Simulation summary

GGA-PBEsol run on monoclinic ScSbSe3 (space group No. 11) (remark: doubtful) finished: orientationally averaged electronic relative permittivity εr,∞ = 13.57, long-wavelength index of refraction (isotropic average) = 3.684
HSE run on orthorhombic Rh2Lu2Sb (space group No. 71), on the lattice of La2Rh2Sb finished: mean density of states in a window of roughly ±0.2 eV centred on EF = 0.322 states/eV per atom
GGA-PBEsol run on monoclinic Au3FrS2 (space group No. 12) finished: mean atomic volume = 29.3 Å³ per atom
DFT-LDA run on tetragonal B5N4As (space group No. 82) finished: mean atomic volume = 7.0 Å³ per atom
rMS-RPBEl run on CaMgInZn2 (space group F222) finished: mean density of states in a window of roughly ±0.4 eV centred on EF = 0.464 states/eV per atom, ΔE_mix vs. I4/mmm CaMg2Zn2 and I4/mmm CaIn2Zn2 = -36.92 meV/atom
r²SCAN run on hexagonal AlCuY (space group No. 189) finished: mean atomic volume = 19.0 Å³ per atom
r²SCAN run on orthorhombic InCu2 (space group No. 63), at 4 GPa finished: mean density of states in a window of roughly ±0.2 eV centred on EF = 0.264 states/eV per atom
r²SCAN run on tetragonal Pt3SrP (space group No. 107), on the lattice of CaPt3P finished: electrical resistivity at 300 K = 46.4 μΩ·cm